{"formula": "orthorhombic GeHf2O6", "sg": "C222, no. 21", "case": "(100)-plane biaxial strain: +1.5%, cell clamped out of plane", "xc": "GGA-PBE", "static dielectric constant": 4.9}
{"formula": "elpasolite Cs2AgSbCl6", "case": "biaxial ε∥ = +1.5%, (001) plane", "xc": "GGA-PBEsol", "static dielectric constant": 14.0}
{"formula": "cubic SrCl2", "case": "+1.5% shear, axes [110] and [001]", "lab value": "unstrained SrCl2 (Fm-3m): static permittivity = 9.19 (298 K)", "xc": "GGA-PBE", "static dielectric constant": 8.4}
{"formula": "hexagonal Mg2LaTe3F", "sg": "P-6m2, no. 187", "case": "biaxial ε∥ = +1.6%, (0001) plane", "xc": "GGA-PBEsol", "static dielectric constant": 20.8}
{"formula": "tetragonal PbTiO3", "sg": "P4mm", "case": "-0.75% uniaxial strain along [110]", "lab value": "unstrained PbTiO3 (perovskite, P4mm): static permittivity = 200 (approximate value)", "xc": "GGA-PBE", "static dielectric constant": 31.9}
{"formula": "cubic RbMgF3", "xc": "GGA-PBEsol", "static dielectric constant": 6.4}
{"formula": "Ge3Si3N8", "sg": "P-6", "case": "+1% uniaxial strain along [0001]", "xc": "GGA-PBEsol", "static dielectric constant": 9.2}
{"formula": "trigonal Sc2InN3", "sg": "P-3m1, no. 164", "case": "uniaxial strain ε = -1% along [0001]", "xc": "r²SCAN", "static dielectric constant": 40.3}